compound	case	method	Bader charge of the Zr atom [e]	outward displacement of the Zr atom [Å]	length of the Zr atom's shortest bond to the surface [Å]	number of the Zr atom's remaining bonds to the surface
β-phase ZrF$_{4}$(100) with a single added ZrF$_{4}$ unit	added Zr atom (originally bonded to 6 F) carrying 1 Br (the surface has 1 F fewer), lateral cell area of 1.54 nm²	r2SCAN+rVV10	2.73	0.00	2.08	4